First-principles data

crystal	symmetry	system	functional	remark	result	measured
ZnAl₂O₄ spinel	Fd-3m	-	PBE	-	formation energy per atom -2.63 eV atom⁻¹	formation enthalpy -2067 kJ/mol (cubic)
In2NP	R3m	-	PBEsol	-	cell parameter a 3.820 angstrom; c 19.16 angstrom; crystal density 5.650 g/cm³; mean nearest-neighbour (NN) spacing 2.268 angstrom; shortest interatomic distance 2.165 angstrom	-
trigonal Si₃CGe₂	P3m1	-	GFN1-xTB (tight binding)	-	electronic density of states near the Fermi level (within about 0.4 eV) 0.105 states/eV per atom	-
rhombohedral Ga₃AlO₆	R3	V_Ga⁰ (site 1 of 3), 40-atom cell, from the pure elements	PET-OMat-S (machine-learned potential)	-	defect formation enthalpy ΔHf 8.38 eV	-
tetragonal Bi₂O₂Se	I4/mmm	(101)-oriented surface, 3.7 Å film	HSE06@PBE	-	computed lowest direct bandgap 2.720 eV	-
orthorhombic CsCNS	Pnma	(100)-oriented surface, 12.3 Å film	HSE06@PBE	-	computed lowest direct bandgap 5.179 eV	-
D022 VAl₃	-	-	optB88-vdW	-	electronic density of states near the Fermi level (within about 0.4 eV) 0.256 states/eV per atom	-
orthorhombic CoIr₃Ga₁₂	Amm2	-	PBEsol	-	crystal density 9.055 g/cm³; mean nearest-neighbour (NN) spacing 2.417 angstrom; cell parameter a 6.569 angstrom; b-axis lattice constant 9.045 angstrom; c 9.088 angstrom; average distance d_avg from Ir to the 8 nearest atoms 2.519 angstrom	-
Mg7CdZn2S6Se4	P1	-	r²SCAN	-	volume per atom 23.5 Å^3/atom	-
orthorhombic InGaAl₂Sb₄	Amm2	Cd_Ga, 1 in 4	PBEsol	-	substitutional energy 0.46 eV	-
PtCoO₂ delafossite	-	-	PBEsol	-	electronic density of states near the Fermi level (within about 0.4 eV) 0.256 states/eV per atom	-
rock-salt SrSe	-	(110)-oriented surface, 15.4 Å film	PBEsol	-	γ_surf 0.80 J/m^2	-
stishovite (SiO₂)	P4₂/mnm	(001)-oriented surface, 12.1 Å film	PBEsol+D3	doubtful: it includes the strain energy of another functional's geometry	γ_surf 3.28 J/m^2	SiO2 (phase not stated): mean surface energy 0.287 J/m² (surface free energy in vacuo)
Ge4TeSe3	-	sheet	PBE	-	electron affinity (EA) 3.41 eV	-
rhombohedral SnMgTiTe₄	R3m	nanosheet, 2 layers	r²SCAN	doubtful	work function Φ 5.11 eV	-
Mg2Hg2S3Se	R3m	(11-20) surface, 4.2 Å film	r²SCAN	-	valence band maximum below the vacuum level 6.29 eV	-
CaHCl	P63/mmc	(11-20) surface, 3.8 Å film	HSE06@PBE	-	computed lowest direct bandgap 4.612 eV	-
orthorhombic WMo	Cmmm	(100)-oriented surface, 7.9 Å film	PBEsol	-	mean nearest-neighbour (NN) spacing 2.638 angstrom; geometric slab thickness excluding atomic radii 6.018 angstrom; shortest interatomic distance 2.604 angstrom	-
K₂PtC₂	-	(11-20) thin film, about 10 Å thick (on the ordered crystal's own axes), with Na for the outermost K	HSE06@PBE	-	computed Eg 1.16 eV	-
orthorhombic GeSiO₄	Pmn2₁	-	PBE	doubtful: it includes the strain energy of another functional's geometry	formation energy per atom -2.03 eV atom⁻¹	-
monoclinic In₄Ga₃P₆As	Cm	Si_P (site 5 of 6), 1 in 12	r2SCAN+rVV10	-	computed largest energy gap near the Fermi level 1.218 eV; computed occupied-unoccupied gap 0.000 eV	-
AgIn	P-6m2	(11-20) surface, 4.9 Å film	PBE	-	electronic density of states near the Fermi level (within about 0.2 eV) 0.574 states/eV per atom	-
trigonal Sn₂Si₃C₄Ge	P3m1	-	PBEsol	-	electronic density of states near the Fermi level (within about 0.2 eV) 0.112 states/eV per atom	-
Zn7S4Se2Te	R3m	-	r²SCAN	-	cell parameter a 3.941 angstrom; c 67.67 angstrom	-
orthorhombic HfIn₂N₃	Immm	-	PBEsol	-	volume per atom 13.0 Å^3/atom	-
SrSi2	P-3m1	(11-20) surface, 9.9 Å film	vdW-DF-cx	doubtful	electronic density of states near the Fermi level (within about 0.2 eV) 0.254 states/eV per atom	-
trigonal FeI₃	P-31m	V_Fe⁰, 24-atom cell	rev-vdW-DF2	-	average outward movement of the atoms coordinating the defect site 0.132 angstrom; greatest distance moved by any host atom 0.227 angstrom	-
wurtzite ZnS	P63mc	(10-10) surface, 9.8 Å film	optB86b-vdW	doubtful: it includes the strain energy of another functional's geometry	γ_surf 0.59 J/m^2	-
PtNiZn₂	-	(110) thin film, about 9 Å thick ({101} on the underlying tetragonal axes), with Cu for the outermost Ni	RPBE	doubtful	work function Φ 4.06 eV	-
rhombohedral HfSn	R-3m	(11-20)-oriented surface, 9.6 Å film	PBEsol	-	mean nearest-neighbour (NN) spacing 2.957 angstrom; geometric slab thickness excluding atomic radii 8.061 angstrom; shortest interatomic distance 2.864 angstrom	-
tetragonal Sr₄Sc₂TaNbO₁₂	I4/mmm	-	HSE06	-	computed Eg 2.26 eV	-
orthorhombic Ba₃Al₂Si₂	Immm	(010)-oriented surface, 12.5 Å film	PBEsol	-	electronic density of states near the Fermi level (within about 0.2 eV) 0.697 states/eV per atom	-